* 2H-AlP, (10-10) facet, thickness t = 10.1 Å: HSE06 theoretical smallest direct gap 2.708 eV [measured: bulk AlP (zincblende, F-43m): smallest direct gap = 3.62 eV (300 K, excitonic gap, photoluminescence)]
* TiHfCN (#99): LDA (remark: doubtful: it includes the strain energy of another functional's geometry) energy of formation -1.58 eV per atom
* SnSi3 (P3m1), Bi substituting for Sn, 1 in 9: r2SCAN substitution energy 1.12 eV
* SrPtAs (P63/mmc), neutral Sr vacancy, 24-atom cell: r2SCAN density of states within about 0.4 eV of the Fermi level 0.612 states/eV per atom
* CoFe, film with its surfaces parallel to the (110) planes, slab thickness of about 10 Å: PBEsol net moment 2.24 μB per atom
* Mg$_5$Ge (#155), (10-10) facet, thickness t = 6.3 Å: PBE mean distance to the nearest neighbour 2.814 Å, distance between the film's outermost nuclei 5.351 Å, shortest distance between two atoms 2.706 Å
* NbSi$_2$C$_3$ (#156), (11-20) facet, thickness t = 9.4 Å: PBEsol mean distance to the nearest neighbour 1.878 Å, distance between the film's outermost nuclei 8.154 Å, shortest distance between two atoms 1.786 Å
* Ga$_3$Sc$_2$AlN$_6$ (#157), (10-10) facet, thickness t = 14.8 Å: PBEsol ionization potential 4.25 eV
* PbCdSSe (#156), (11-20) facet, thickness t = 4.1 Å: r2SCAN electron affinity 4.30 eV
* HfTi$_2$N$_3$ (#139): PET-OMAD-S (machine-learned potential) elastic constant C44 113.4 GPa
* ordered Ta$_{0.5}$Nb$_{0.5}$Sb (#44): PBE (remark: doubtful: it includes the strain energy of another functional's geometry) energy of formation -0.06 eV per atom
* Cd$_2$PCl (#160), (11-20) facet, thickness t = 4.3 Å: r2SCAN+D4 electron affinity 3.62 eV